Calculated properties

An O atom (bonded to 2 In and 1 Zn; 2.58 Å from the defect) at an O vacancy holding one H (charge -1; as H on metal; the missing O was bonded to 1 In, 1 Ga and 1 Zn; nearest metals Ga at 1.7 Å, Zn at 1.9 Å, Zn at 2.9 Å, In at 3.2 Å and In at 3.6 Å) in low-density amorphous InGaZnO4 (5.24 g/cm³) was studied in r2SCAN meta-GGA (remark: not checked against measurements; a learned potential made the glass; it may ionize in a larger cell; metals trap two of the electrons, and in HSE06 such forms are almost never as stable as charge +1; without the cell's charged background, about 0.2 eV higher per unit of positive charge; with the core hole its sign may differ), where its initial-state chemical shift of the O 1s binding energy from its mean in the defect-free film equals -0.34 eV and its change in the atom's initial-state O 1s binding energy on introducing the defect equals -0.36 eV.